Calculated properties

r2SCAN+rVV10 gives a hexagonal Pt2Ge (10-10)/tetragonal molybdenum disilicide (001) stack a separation work of 3.77 J/m², a minimum interfacial distance of 2.24 Å and a junction contact potential of 0.669 eV. r2SCAN+rVV10 with HSE06 band edges predicts that P-3m1 SrMg2Sb2(0001) on I-42d CuGaSe2(110) has a valence band offset of SrMg2Sb2 with respect to CuGaSe2 of 0.367 eV and a conduction band offset of SrMg2Sb2 with respect to CuGaSe2 of 0.298 eV. r2SCAN+rVV10 with HSE06 band edges predicts that the orthorhombic Ba5Sb4 (100)/orthorhombic Te2SO7 (010) heterojunction, coincidence cell 2 has a valence band offset of Ba5Sb4 with respect to Te2SO7 of 3.20 eV and a conduction band offset of Ba5Sb4 with respect to Te2SO7 of -0.910 eV. HSE06 predicts that Zn4BeS5 (space group I-4m2) has a calculated E_g^dir of 3.76 eV. r2SCAN+rVV10 predicts that gallium (010) on an alumina (0001) (corundum type) substrate has an interfacial distance of 2.23 Å. r2SCAN+rVV10 gives a cubic copper(I) bromide (110)/orthorhombic Ca3SiO (100) stack a separation work of 1.74 J/m², a minimum interfacial distance of 2.18 Å and an interface dipole potential of 2.70 eV. HSE06 + spin-orbit coupling gives the interface of indium arsenide with In0.625Ga0.375As0.5625Sb0.4375, (001) orientation, at the in-plane lattice constant of In0.6875Ga0.3125As a conduction band offset of In0.625Ga0.375As0.5625Sb0.4375 with respect to InAs of 0.331 eV, a valence band offset of InAs with respect to In0.625Ga0.375As0.5625Sb0.4375 of -0.391 eV, a calculated band gap of InAs of 0.318 eV and a calculated band gap of In0.625Ga0.375As0.5625Sb0.4375 of 0.258 eV. r2SCAN+rVV10 with HSE06 band edges gives the cubic potassium chloride (100)/cubic germanium (100) heterojunction a valence band offset of KCl with respect to Ge of -3.95 eV and a conduction band offset of KCl with respect to Ge of 1.97 eV.